First-principles data

DFT (LDA) gives monolayer GeSe in the SnS structure (at +2% biaxial strain, in a form with the polar displacement turned along the zigzag axis, on the polar form's lattice) (remark: not checked against measurements) a ΔE vs. the polar structure of 31.99 meV per 4-atom cell. r2SCAN+rVV10 predicts that a single layer of SnS-type SnS (lowest form kept from a search in a 2×2 cell, on the polar form's lattice, space group Pc) (remark: not checked against measurements; only roughly relaxed, and may have returned to the polar or another known form) has a ΔE vs. the polar structure of 28.00 meV per 4-atom cell, a magnitude of the electrostatic potential step across it of 0.000 V and a vertical distance between the topmost and bottommost atoms of 2.96 Å. DFT-r2SCAN predicts that monolayer GeS in the SnS structure (at +2% strain along the zigzag axis with the other axis held, in a form with the polar displacement turned along the zigzag axis, on the polar form's lattice) (remark: not checked against measurements) has a ΔE vs. the polar structure of 922.79 meV per 4-atom cell. DFT-r2SCAN predicts that an SnS-type monolayer of SnTe (at -4% biaxial strain, in a form with no polar shift, on the polar form's lattice) (remark: not checked against measurements) has a ΔE vs. the polar structure of 0.33 meV per 4-atom cell. DFT-PBEsol predicts that monolayer SnSe in the SnS structure (at +4% strain along the zigzag axis with the other axis held, in a form with the polar displacement turned along the zigzag axis, on the polar form's lattice) (remark: not checked against measurements; the polar form is unstable) has a ΔE vs. the polar structure of -15.78 meV per 4-atom cell.